We ran r2SCAN meta-GGA on Ge₃Mo₁₂Pt (#47) and found that its CIELAB lightness is 83, its a* (CIELAB colour) is 1, its b* value is 1 and its chroma in the CIE L*a*b* colour space is 1.
When Ag₂Br₉K₃Pd (#164) is calculated with r2SCAN+rVV10, the atomic volume is 29 Å^3/atom.
We ran r2SCAN+rVV10 on Se₅SnY₅ (#12) and found that its unscreened intraband plasma energy is 2.81 eV, its lowest unscreened intraband plasma energy over electric-field directions is 2.51 eV, its lowest volume plasmon energy E_p is 1.00 eV, its above-plasmon transparency window width is 0.17 eV, its solar absorptance of an opaque sample is 70 % and its T_vis of a 10 nm film is 60 %.
We ran r2SCAN meta-GGA on ordered Ta₀.₅Nb₁.₅Se (#12) and found that its mean Bader charge on tantalum atoms is 0.25 e, its mean Bader charge on niobium atoms is 0.61 e and its mean Bader charge on selenium atoms is -1.03 e.
When ScSi₃ (#63) is calculated with r2SCAN meta-GGA, the mean atoms-in-molecules (AIM) basin volume for Sc is 10.7 Å^3 and the mean atoms-in-molecules (AIM) basin volume for Si is 18.7 Å^3.
When AgCl₄CoCs (#11) is calculated with r2SCAN+U+rVV10, the largest spin magnetic moment in an atom-centered sphere is 2.55 Bohr magnetons.
When CuNi₃Si₆ (#166) is calculated with r2SCAN meta-GGA, the enthalpy of formation is -0.3 eV atom⁻¹.
When AuHfMoTi (#99) is calculated with r2SCAN meta-GGA, the density of states at the Fermi level is 0.75 per eV per atom.